DFT results

We ran HSE06 ΔSCF on r2SCAN geometries on an In atom (with a share of the trapped electrons; neighbours O at 2.12, 2.14, 2.16 and 2.33 Å; nearest metal In at 2.90 Å; 3.68 Å from the defect) at an O vacancy holding one H (charge -1; as H on metal; the missing O was bonded to 3 In; nearest metals In at 2.0 Å, In at 2.2 Å, In at 2.3 Å, Ga at 3.2 Å and Zn at 3.6 Å) in amorphous InGaZnO4 of low density (4.75 g/cm³) (remark: not checked against measurements; a learned potential made the glass; it may ionize in a larger cell; metals trap two of the electrons, and in HSE06 such forms are almost never as stable as charge +1; without the cell's charged background, about 0.2 eV higher per unit of positive charge) and found that its core-level In 3d binding-energy shift (relative to its element's mean in the defect-free film) is -0.86 eV.

When an In atom (with a share of the trapped electrons; neighbours O at 2.16, 2.22, 2.31 and 2.41 Å; nearest metal In at 3.19 Å; 1.85 Å from the defect) at an O vacancy (charge 0; the missing O was bonded to 3 In; nearest metals In at 1.9 Å, In at 2.0 Å, In at 2.3 Å, In at 3.5 Å and In at 3.8 Å) in a-In–Ga–Zn–O with cation ratio In:Ga:Zn = 10:1:1 is calculated with r2SCAN ΔSCF (remark: not checked against measurements; a learned potential made the glass; it may ionize in a larger cell), the core-level In 3d binding-energy shift (relative to its element's mean in the defect-free film) is -0.36 eV.

When an In atom (bonded to 5 O at 2.01 to 2.35 Å; 6.2 Å into the amorphous InGa3Zn2O8 from the interface) in a stack of amorphous Al$_2$O$_3$/amorphous InGa$_3$Zn$_2$O$_8$ heterostructure is calculated with PBEsol ΔSCF on HSE06 geometries (remark: atoms' shifts narrowly missed their lab check; one small model of the interface), the core-level In 3d binding-energy shift (relative to the mean line inside the amorphous InGa3Zn2O8) is -0.07 eV, the initial-state part of the In 3d shift (relative to the mean line inside the amorphous InGa3Zn2O8) is -0.04 eV and the final-state (screening) part of the In 3d shift (relative to the mean line inside the amorphous InGa3Zn2O8) is -0.03 eV.

When an In atom (bonded to 1 O at 2.25 Å and 3 As at 2.59 to 2.65 Å; bonded to the added O; 5.5 Å into the In0.5Ga0.5As from the interface) at O on As's site with added H (charge 0; 4.4 Å into the In0.5Ga0.5As from the interface) in a stack of Al$_2$O$_3$ on In$_{0.5}$Ga$_{0.5}$As(001) (As-term.) is calculated with r2SCAN ΔSCF on HSE06 geometries (remark: atoms' shifts narrowly missed their lab check; one small model of the interface; the alloy is an ordered stand-in), the core-level In 3d binding-energy shift (relative to the same atom without the defect) is 0.31 eV.

When a random atom in a-In–Ga–Zn–O with cation ratio In:Ga:Zn = 1:2:1 (without defects) is calculated with LAK ΔSCF on r2SCAN geometries (remark: not checked against measurements; a learned potential made the glass), the core-level In 3d binding-energy shift (relative to its element's mean in the defect-free film, highest of 8 sites) is 0.62 eV, the scatter (1σ) of the core-level In 3d binding-energy shift (over 8 sites) is 0.37 eV, the core-level In 3d binding-energy shift (relative to its element's mean in the defect-free film, mean over the 5 sites where it's bonded to 5 O) is 0.25 eV, the core-level In 3d binding-energy shift (relative to its element's mean in the defect-free film, mean over the 3 sites where it's bonded to 6 O) is -0.27 eV, the core-level O 1s binding-energy shift (relative to its element's mean in the defect-free film, mean over 32 sites) is 0.06 eV and the core-level O 1s binding-energy shift (relative to its element's mean in the defect-free film, lowest of 32 sites) is -0.84 eV.

We ran r2SCAN ΔSCF on HSE06 geometries on an In atom (bonded to 5 O at 2.09 to 2.29 Å; 3.7 Å from the defect's centre; 0.4 Å into the amorphous InGaZnO4 from the interface) at an O vacancy with added H (charge +1; 2.8 Å into the amorphous SiO2 from the interface) in a stack of a-SiO$_2$/a-InGaZnO$_4$ stack (model 2) (remark: atoms' shifts narrowly missed their lab check; one small model of the interface; atoms move off their sites) and found that its core-level In 3d binding-energy shift (relative to the same atom without the defect) is 0.81 eV.

When the complex formed by C on the O site and C on the O site in c-indium oxide (charge +2, atom: In with 4 O at 2.10 to 2.15 Å and 2 C at 2.27 Å, 2.3 Å from the defect) is calculated with HSE06 ΔSCF on r2SCAN geometries (remark: such values missed their lab check, which had only other elements), the core-level In 3d binding-energy shift (relative to the same site in the perfect crystal) is 1.12 eV and the core-level In 3d binding-energy shift (relative to the mean over In's sites in the perfect crystal) is 1.14 eV.

We ran HSE06 ΔSCF on r2SCAN geometries on an In atom (with a share of the trapped electrons; neighbours O at 2.18, 2.20, 2.26 and 2.36 Å; nearest metal Zn at 2.68 Å; 3.21 Å from the defect) at interstitial H (charge -1; as a hydroxyl; nearest metals Zn at 2.5 Å, Zn at 2.5 Å, Zn at 2.7 Å, In at 2.9 Å and Zn at 3.1 Å) in In-Zn-O in the amorphous phase (In:Zn at. ratio 1:2) (remark: not checked against measurements; a learned potential made the glass; it may ionize in a larger cell; metals trap two of the electrons, and in HSE06 such forms are almost never as stable as charge +1; includes a lasting rearrangement of the glass; without the cell's charged background, about 0.2 eV higher per unit of positive charge) and found that its core-level In 3d binding-energy shift (relative to its element's mean in the defect-free film) is -0.34 eV.

We ran LAK ΔSCF on r2SCAN geometries on an In atom (neighbours O at 2.11, 2.12, 2.16, 2.19, 2.23 and 2.34 Å; nearest metal Ga at 3.03 Å) in a-In–Ga–Zn–O with cation ratio In:Ga:Zn = 2:2:1 (defect-free, melt-quenched sample 7) (remark: not checked against measurements; a learned potential made the glass) and found that its core-level In 3d binding-energy shift (relative to its element's mean in the defect-free film) is -0.17 eV.

When an In atom (neighbours O at 2.02, 2.11, 2.11 and 2.19 Å; nearest metal Ga at 3.07 Å; 2.5 Å from the defect) at an O vacancy (charge +2; the missing O was bonded to 3 In; nearest metals In at 2.3 Å, In at 2.5 Å, In at 2.6 Å, In at 2.6 Å and Ga at 3.5 Å) in In-Ga-O in the amorphous phase (In:Ga at. ratio 3:1) is calculated with LAK ΔSCF on r2SCAN geometries (remark: not checked against measurements; a learned potential made the glass; without the cell's charged background, about 0.2 eV higher per unit of positive charge), the core-level In 3d binding-energy shift (relative to its element's mean in the defect-free film) is 0.27 eV.

When an In atom (with a share of the trapped electrons; neighbours O at 2.11, 2.19, 2.27 and 2.34 Å; nearest metal Zn at 2.88 Å; 1.99 Å from the defect) at an O vacancy (charge 0; the missing O was bonded to 2 In and 2 Zn; nearest metals Zn at 1.7 Å, In at 2.0 Å, Zn at 2.3 Å, In at 2.5 Å and In at 3.2 Å) in a-In–Ga–Zn–O with cation ratio In:Ga:Zn = 3:1:2 is calculated with HSE06 ΔSCF on r2SCAN geometries (remark: not checked against measurements; a learned potential made the glass; it may ionize in a larger cell), the core-level In 3d binding-energy shift (relative to its element's mean in the defect-free film) is -0.68 eV.

When an In atom (neighbours O at 2.05, 2.13, 2.19, 2.24 and 2.36 Å; H at 1.91 Å; nearest metal Ga at 3.06 Å; 1.91 Å from the defect) at an O vacancy holding two H (charge 0; as two H on metals; the missing O was bonded to 3 In and 1 Zn; nearest metals In at 2.0 Å, In at 2.2 Å, In at 2.3 Å, Zn at 3.1 Å and Ga at 3.6 Å) in a-In–Ga–Zn–O with cation ratio In:Ga:Zn = 2:1:1 is calculated with r2SCAN ΔSCF (remark: not checked against measurements; a learned potential made the glass), the core-level In 3d binding-energy shift (relative to its element's mean in the defect-free film) is 0.21 eV.

We ran r2SCAN ΔSCF on an In atom (neighbours O at 2.07, 2.10, 2.13, 2.15, 2.27 and 2.53 Å; nearest metal Zn at 3.10 Å) in amorphous In-Ga-Zn oxide (In:Ga:Zn = 2:3:1) (defect-free, quenched sample 1) (remark: not checked against measurements; a learned potential made the glass) and found that its core-level In 3d binding-energy shift (relative to its element's mean in the defect-free film) is -0.49 eV.

We ran LAK ΔSCF on r2SCAN geometries on an In atom (with a share of the trapped electrons; neighbours O at 2.14, 2.20 and 2.23 Å; nearest metal Ga at 2.60 Å; 2.33 Å from the defect) at an O vacancy holding one H (charge -1; as H on metal; the missing O was bonded to 1 In, 1 Ga and 1 Zn; nearest metals Zn at 1.8 Å, In at 2.3 Å, Ga at 2.8 Å, Zn at 3.2 Å and Ga at 3.5 Å) in amorphous In-Ga-Zn oxide (In:Ga:Zn = 1:3:2) (remark: not checked against measurements; a learned potential made the glass; metals trap two of the electrons, and in HSE06 such forms are almost never as stable as charge +1; includes a lasting rearrangement of the glass; without the cell's charged background, about 0.2 eV higher per unit of positive charge) and found that its core-level In 3d binding-energy shift (relative to its element's mean in the defect-free film) is -0.16 eV.

When an In atom (bonded to 4 O at 2.07 to 2.29 Å and 1 N at 2.14 Å; bonded to the added N; 1.1 Å into the amorphous InGaZnO4 from the interface) at an O vacancy with added N (charge -1; 2.5 Å into the amorphous InGaZnO4 from the interface) in a stack of amorphous Al$_2$O$_3$/amorphous InGaZnO$_4$ heterostructure is calculated with r2SCAN ΔSCF on HSE06 geometries (remark: atoms' shifts narrowly missed their lab check; one small model of the interface; includes a wider rearrangement of the stack), the core-level In 3d binding-energy shift (relative to the mean line inside the amorphous InGaZnO4 without the defect) is -0.03 eV.

We ran LAK ΔSCF on r2SCAN geometries on an In atom (with a share of the trapped electrons; neighbours O at 2.11, 2.23, 2.27 and 2.46 Å; nearest metal Ga at 2.66 Å; 4.24 Å from the defect) at interstitial H (charge -1; as a hydroxyl; nearest metals Ga at 2.4 Å, Ga at 2.5 Å, Ga at 2.9 Å, In at 3.1 Å and Ga at 3.3 Å) in a-In–Ga–Zn–O with cation ratio In:Ga:Zn = 1:4:1 (remark: not checked against measurements; a learned potential made the glass; metals trap two of the electrons, and in HSE06 such forms are almost never as stable as charge +1; without the cell's charged background, about 0.2 eV higher per unit of positive charge) and found that its core-level In 3d binding-energy shift (relative to its element's mean in the defect-free film) is -0.72 eV.

We ran r2SCAN ΔSCF on an In atom (neighbours O at 2.07, 2.09, 2.11, 2.11 and 2.23 Å; nearest metal Zn at 3.10 Å) in In-Zn-O in the amorphous phase (In:Zn at. ratio 5:1) (defect-free, melt-quenched sample 2) (remark: not checked against measurements; a learned potential made the glass) and found that its core-level In 3d binding-energy shift (relative to its element's mean in the defect-free film) is 0.04 eV.

We ran HSE06 ΔSCF on r2SCAN geometries on Sn on In's site in CuAu-I ordered InGaAs2 [P-4m2] (In and Ga in alternate (001) planes (the real alloy is mostly random), charge +1, atom: In with 4 As at 2.62 to 2.65 Å, 4.2 Å from the defect) (remark: such values missed their lab check, which had only other elements; one k-point can split like atoms by about 0.3 eV) and found that its core-level In 3d binding-energy shift (relative to the perfect crystal) is 0.24 eV.

When an In atom (neighbours O at 2.05, 2.19, 2.23, 2.24 and 2.37 Å; H at 1.78 Å; nearest metal Zn at 3.14 Å; 1.78 Å from the defect) at interstitial H (charge -1; as H on metal; nearest metals In at 1.8 Å, In at 2.0 Å, In at 2.9 Å, Zn at 3.0 Å and Zn at 3.0 Å) in amorphous In-Ga-Zn oxide (In:Ga:Zn = 1:1:2) is calculated with r2SCAN ΔSCF (remark: not checked against measurements; a learned potential made the glass; usually not the lowest form at this charge; includes a lasting rearrangement of the glass; without the cell's charged background, about 0.2 eV higher per unit of positive charge), the core-level In 3d binding-energy shift (relative to its element's mean in the defect-free film) is -0.79 eV.

When an In atom (bonded to 4 O at 2.02 to 2.06 Å; 3.6 Å from the defect's centre; 2.7 Å into the amorphous In2O3 from the interface) at an O vacancy with added 2 H (charge +4; 0.3 Å into the amorphous In2O3 from the interface) in a stack of amorphous HfO$_2$/amorphous In$_2$O$_3$ heterostructure is calculated with r2SCAN ΔSCF on HSE06 geometries (remark: atoms' shifts narrowly missed their lab check; one small model of the interface; includes a wider rearrangement of the stack; atoms move off their sites; the passivant doesn't stay bonded at the defect), the core-level In 3d binding-energy shift (relative to the same atom without the defect) is 0.65 eV.

When an In atom (neighbours O at 2.06, 2.08, 2.14, 2.18 and 2.28 Å; nearest metal In at 3.22 Å; 2.65 Å from the defect) at interstitial H (charge +1; as a hydroxyl; nearest metals Ga at 2.5 Å, Zn at 2.6 Å, In at 2.7 Å, In at 2.9 Å and In at 3.1 Å) in a-In–Ga–Zn–O with cation ratio In:Ga:Zn = 3:1:1 is calculated with HSE06 ΔSCF on r2SCAN geometries (remark: not checked against measurements; a learned potential made the glass; without the cell's charged background, about 0.2 eV higher per unit of positive charge), the core-level In 3d binding-energy shift (relative to its element's mean in the defect-free film) is 0.46 eV.

When a metal with a share of the trapped electrons at interstitial H (charge -1; with two electrons trapped on metals) in a-In–Ga–Zn–O with cation ratio In:Ga:Zn = 3:2:1 is calculated with LAK ΔSCF on r2SCAN geometries (remark: not checked against measurements; a learned potential made the glass; without the cell's charged background, about 0.2 eV higher per unit of positive charge; some sites may ionize in a larger cell; most sites include a lasting rearrangement of the glass; most sites are probably less stable than at charge +1), the core-level In 3d binding-energy shift (relative to its element's mean in the defect-free film, mean over 15 sites where that is In) is -0.34 eV, the core-level In 3d binding-energy shift (relative to its element's mean in the defect-free film, lowest of 15 sites where that is In) is -0.87 eV, the core-level In 3d binding-energy shift (relative to its element's mean in the defect-free film, highest of 15 sites where that is In) is 0.00 eV, the core-level In 3d binding-energy shift (relative to its element's mean in the defect-free film, mean over the 8 sites where it's bonded to 4 O) is -0.41 eV and the core-level In 3d binding-energy shift (relative to its element's mean in the defect-free film, mean over the 4 sites where it's bonded to 5 O) is -0.32 eV.

When an In atom (with a share of the trapped electrons; neighbours O at 2.19, 2.24, 2.25 and 2.55 Å; nearest metal Ga at 2.64 Å; 3.01 Å from the defect) at interstitial H (charge -1; as a hydroxyl; nearest metals Ga at 2.5 Å, In at 2.5 Å, Ga at 2.5 Å, Ga at 2.8 Å and In at 2.9 Å) in In-Ga-O in the amorphous phase (In:Ga at. ratio 1:5) is calculated with r2SCAN ΔSCF (remark: not checked against measurements; a learned potential made the glass; metals trap two of the electrons, and in HSE06 such forms are almost never as stable as charge +1; without the cell's charged background, about 0.2 eV higher per unit of positive charge), the core-level In 3d binding-energy shift (relative to its element's mean in the defect-free film) is -0.44 eV.

When an In atom (neighbours O at 2.13, 2.13, 2.14 and 2.14 Å; H at 1.83 Å; nearest metal Zn at 3.16 Å; 1.83 Å from the defect) at interstitial H (charge -1; as H on metal; nearest metals In at 1.8 Å, Zn at 2.1 Å, In at 2.6 Å, Zn at 2.8 Å and In at 3.0 Å) in a-In–Ga–Zn–O with cation ratio In:Ga:Zn = 4:1:1 is calculated with HSE06 ΔSCF on r2SCAN geometries (remark: not checked against measurements; a learned potential made the glass; usually not the lowest form at this charge; without the cell's charged background, about 0.2 eV higher per unit of positive charge), the core-level In 3d binding-energy shift (relative to its element's mean in the defect-free film) is -0.05 eV.

When an In atom (with a share of the trapped electrons; neighbours O at 2.07, 2.12, 2.15 and 2.21 Å; nearest metal Zn at 2.84 Å; 2.03 Å from the defect) at an O vacancy (charge 0; the missing O was bonded to 2 In and 2 Zn; nearest metals Zn at 1.6 Å, In at 2.0 Å, Zn at 2.2 Å, In at 2.6 Å and Zn at 2.7 Å) in In-Zn-O in the amorphous phase (In:Zn at. ratio 1:3) is calculated with HSE06 ΔSCF on r2SCAN geometries (remark: not checked against measurements; a learned potential made the glass; it may ionize in a larger cell), the core-level In 3d binding-energy shift (relative to its element's mean in the defect-free film) is -0.43 eV.

We ran HSE06 ΔSCF on r2SCAN geometries on an In atom (with a share of the trapped electrons; neighbours O at 2.10, 2.18, 2.21 and 2.37 Å; nearest metal Ga at 3.13 Å; 1.67 Å from the defect) at an O vacancy (charge 0; the missing O was bonded to 2 In, 1 Ga and 1 Zn; nearest metals In at 1.7 Å, Zn at 1.9 Å, In at 2.5 Å, Ga at 2.6 Å and Zn at 3.5 Å) in a-In–Ga–Zn–O with cation ratio In:Ga:Zn = 4:2:3 (remark: not checked against measurements; a learned potential made the glass; it may ionize in a larger cell) and found that its core-level In 3d binding-energy shift (relative to its element's mean in the defect-free film) is -1.06 eV.

We ran LAK ΔSCF on r2SCAN geometries on an In atom (with a share of the trapped electrons; neighbours O at 2.10, 2.14, 2.39 and 2.49 Å; nearest metal Ga at 2.75 Å; 1.9 Å from the defect) at an O vacancy (charge 0; the missing O was bonded to 2 In and 1 Ga; nearest metals Ga at 1.6 Å, In at 1.9 Å, In at 2.4 Å, Ga at 3.0 Å and Ga at 3.4 Å) in In-Ga-O in the amorphous phase (In:Ga at. ratio 1:2) (remark: not checked against measurements; a learned potential made the glass) and found that its core-level In 3d binding-energy shift (relative to its element's mean in the defect-free film) is -0.30 eV.

When an In atom (with a share of the trapped electrons; neighbours O at 2.10, 2.16, 2.21 and 2.26 Å; nearest metal Ga at 2.53 Å; 4.94 Å from the defect) at interstitial H (charge -1; as a hydroxyl; nearest metals Ga at 2.6 Å, In at 2.6 Å, In at 2.6 Å, In at 2.7 Å and In at 3.2 Å) in amorphous In-Ga oxide (In:Ga = 1:1) is calculated with r2SCAN ΔSCF (remark: not checked against measurements; a learned potential made the glass; it may ionize in a larger cell; metals trap two of the electrons, and in HSE06 such forms are almost never as stable as charge +1; without the cell's charged background, about 0.2 eV higher per unit of positive charge), the core-level In 3d binding-energy shift (relative to its element's mean in the defect-free film) is -0.64 eV.

When an In atom (bonded to 5 O at 2.06 to 2.22 Å; 2.2 Å from the defect's centre; 1.0 Å into the amorphous InGa3Zn2O8 from the interface) at an O vacancy (charge +2; 2.5 Å into the amorphous InGa3Zn2O8 from the interface) in a stack of amorphous HfO$_2$/amorphous InGa$_3$Zn$_2$O$_8$ heterostructure is calculated with HSE06 ΔSCF (remark: atoms' shifts narrowly missed their lab check; one small model of the interface; includes a wider rearrangement of the stack), the core-level In 3d binding-energy shift (relative to the same atom without the defect) is 0.88 eV.